Simulation summary

formula & symmetry & experiment & method & result \\
\hline
FeTi3 & Immm & - & DFT (r2SCAN) & unit cell dimension a 3.015 angstrom; unit cell dimension b 4.415 angstrom; lattice parameter c 8.912 angstrom; crystallographic density Dx 5.583 g cm⁻³; mean nearest-neighbour distance 2.523 angstrom \\
CuPtZr4 & I422 & - & DFT (r2SCAN) & unit cell dimension a 6.682 angstrom; lattice parameter c 5.280 angstrom; crystallographic density Dx 8.785 g cm⁻³; mean nearest-neighbour distance 2.773 angstrom \\
Au2Pd3Y & Cmmm & - & DFT (r2SCAN) & unit cell dimension a 5.361 angstrom; unit cell dimension b 9.277 angstrom; lattice parameter c 4.508 angstrom; crystallographic density Dx 11.88 g cm⁻³; mean nearest-neighbour distance 2.766 angstrom; mean Y–neighbor distance (6 nearest neighbors) 3.094 angstrom \\
SrPbTeO6 & P312 & - & DFT (r2SCAN) & unit cell dimension a 5.460 angstrom; lattice parameter c 5.318 angstrom; crystallographic density Dx 6.269 g cm⁻³; mean nearest-neighbour distance 2.034 angstrom \\
α-tin & Fd-3m & a = 6.47 Å (α, gray, diamond cubic, 291 K), density 5769 kg/m³ (α, 293 K) & DFT (r2SCAN) & unit cell dimension a 6.568 angstrom; crystallographic density Dx 5.564 g cm⁻³; mean nearest-neighbour distance 2.844 angstrom; shortest center-to-vertex distance in the Sn coordination polyhedron 2.844 angstrom; maximum first-shell Sn–neighbour separation r_max 2.844 angstrom \\
BrLiO2Sr2 & R-3m & - & DFT (r2SCAN) & unit cell dimension a 3.939 angstrom; lattice parameter c 29.50 angstrom; crystallographic density Dx 3.697 g cm⁻³; mean nearest-neighbour distance 2.236 angstrom \\
As4BeSi2Zn & I-4 & - & DFT (r2SCAN) & unit cell dimension a 5.464 angstrom; lattice parameter c 10.81 angstrom; crystallographic density Dx 4.427 g cm⁻³; mean nearest-neighbour distance 2.319 angstrom \\
FeRh5 & P2/m & - & DFT (r2SCAN) & unit cell dimension a 3.798 angstrom; unit cell dimension b 3.786 angstrom; lattice parameter c 5.965 angstrom; crystallographic density Dx 11.65 g cm⁻³; mean nearest-neighbour distance 2.658 angstrom; mean Fe–neighbor distance (12 nearest neighbors) 2.668 angstrom \\